Simulation summary

Within r2SCAN ΔSCF, the nearest metal to an H on metal at an O vacancy holding one H (charge +1) in amorphous oxide of In and Ga in the atomic ratio 1:1 (remark: not checked against measurements; a learned potential made the glass; some sites aren't minima in HSE06; some sites include a lasting rearrangement of the glass) is found to have a dispersion (1 s.d.) of indium 3d core-level shifts among the 7 such sites occupied by indium of 0.22 eV.